Simulation summary

Task: estimate the r2SCAN meta-GGA result for the Mössbauer signal from 121Sb nuclei in monoclinic Rh2Pt4Sb (C2/m).
Answer: isomer shift against InSb (Sb) 2.87 mm/s, quadrupole coupling (Sb) -4.15 mm/s, field gradient Vzz (Sb) 9.47 ×10²¹ V/m² and field gradient's asymmetry (Sb) 0.73

Q: What does r2SCAN+rVV10 give for Tl6ICl5 (C2/m)?
A: The distance to the next valence band is 0.52 eV.